Computed values

At the MACE-MPA-0 (machine-learned potential) level, FePt4Zn (space group P4/mmm) shows a formation energy per atom of -0.32 eV atom⁻¹.
At the AM05 level, a neutral aluminum antisite on the phosphorus site (next to 4 Al) in GaAl5N4P2 (space group P3m1) (36 atoms per supercell, pure elements as reference) (remark: doubtful: it includes the strain energy of another functional's geometry) shows an energy of formation of 2.13 eV.